First-principles data

formula	system	functional	remark	result
amorphous InGaZnO4 of low density (4.75 g/cm³)	O atom (bonded to 1 In, 1 Ga and 1 Zn; 3.16 Å from the defect) at interstitial H (charge -1; as a hydroxyl; nearest metals Ga at 2.4 Å, In at 2.5 Å, Zn at 2.7 Å, In at 2.9 Å and In at 3.0 Å)	LAK on r²SCAN geometries	such values missed their lab check; a learned potential made the glass; metals trap two of the electrons, and in HSE06 such forms are almost never as stable as charge +1	quadrupole coupling C_Q of ¹⁷O 4.38 MHz
amorphous In-Ga-Zn oxide (In:Ga:Zn = 4:2:3)	O atom (bonded to 3 In at 2.07 to 2.15 Å), defect-free, quenched sample 4	r2SCAN meta-GGA	such values missed their lab check; a learned potential made the glass	quadrupole coupling C_Q of ¹⁷O 3.66 MHz; field-gradient asymmetry η 0.41
a-In–Ga–Zn–O with cation ratio In:Ga:Zn = 4:1:1	O atom (bonded to 3 In; 3.07 Å from the defect) at an O vacancy (charge 0; the missing O was bonded to 3 In and 1 Zn; nearest metals Zn at 1.9 Å, In at 2.0 Å, In at 2.1 Å, In at 2.3 Å and In at 3.7 Å)	LAK on r²SCAN geometries	such values missed their lab check; a learned potential made the glass; it may ionize in a larger cell; the sign means little, as η is near 1	quadrupole coupling C_Q of ¹⁷O 2.06 MHz
amorphous In-Ga-Zn oxide (In:Ga:Zn = 2:2:1)	O atom (bonded to 1 In, 2 Ga and 1 Zn; 2.32 Å from the defect) at interstitial H (charge -1; as H on metal; nearest metals Ga at 1.6 Å, In at 1.9 Å, Ga at 2.7 Å, Zn at 3.1 Å and Ga at 3.2 Å)	HSE06 on r²SCAN geometries	such values missed their lab check; a learned potential made the glass; usually not the lowest form at this charge	quadrupole coupling C_Q of ¹⁷O -2.69 MHz
a-In–Ga–Zn–O with cation ratio In:Ga:Zn = 1:2:1	O atom (bonded to 1 In and 2 Ga; 3.68 Å from the defect) at an O vacancy holding one H (charge -1; as H on metal; the missing O was bonded to 3 Ga; nearest metals Ga at 1.4 Å, Zn at 2.0 Å, Ga at 2.3 Å, Zn at 3.0 Å and Ga at 3.2 Å)	LAK on r²SCAN geometries	such values missed their lab check; a learned potential made the glass; metals trap two of the electrons, and in HSE06 such forms are almost never as stable as charge +1	quadrupole coupling C_Q of ¹⁷O 5.30 MHz
amorphous Ga-Zn oxide (Ga:Zn = 1:5)	O atom (bonded to 4 Zn; to 3 Zn without the defect; 2.48 Å from the defect) at interstitial H (charge +1; as a hydroxyl; nearest metals Zn at 2.4 Å, Zn at 2.6 Å, Zn at 2.6 Å, Zn at 2.6 Å and Zn at 2.7 Å)	r2SCAN meta-GGA	such values missed their lab check; a learned potential made the glass	quadrupole coupling C_Q of ¹⁷O -3.09 MHz; field-gradient asymmetry η 0.12
a-In–Ga–Zn–O with cation ratio In:Ga:Zn = 3:1:1	O atom (neighbours Ga at 1.86 Å (which has 4 O), In at 2.12 Å (5 O), In at 2.37 Å (6 O); 2.2 Å from the defect) at an O vacancy (charge +2; the missing O was bonded to 2 In and 1 Ga; nearest metals Ga at 1.9 Å, In at 2.2 Å, In at 2.2 Å, In at 3.4 Å and In at 3.8 Å)	HSE06 on r²SCAN geometries	such values missed their lab check; a learned potential made the glass; includes a lasting rearrangement of the glass	quadrupole coupling C_Q of ¹⁷O 5.11 MHz; field-gradient asymmetry η 0.55
a-In–Ga–Zn–O with cation ratio In:Ga:Zn = 1:3:2	O atom (bonded to 1 In, 1 Ga and 1 Zn at 1.80 to 2.07 Å), defect-free, quenched sample 1	r2SCAN meta-GGA	such values missed their lab check; a learned potential made the glass	quadrupole coupling C_Q of ¹⁷O 3.48 MHz; field-gradient asymmetry η 0.52